{"compound": "GdH₂LiN₂", "space_group": "R-3m, rhombohedral", "method": "r²SCAN+rVV10", "ΔHf [eV per atom]": -0.92}
{"compound": "O₃Rb₂Se₂", "space_group": "P-3m1, trigonal", "method": "r²SCAN", "ΔHf [eV per atom]": -1.20}
{"compound": "TlAl(SO4)2", "space_group": "R-3m", "method": "HSE", "computed smallest direct gap [eV]": 6.17}
{"compound": "VIrPt2", "space_group": "Cmcm", "method": "r²SCAN", "net spin moment [μB/atom]": 0.13}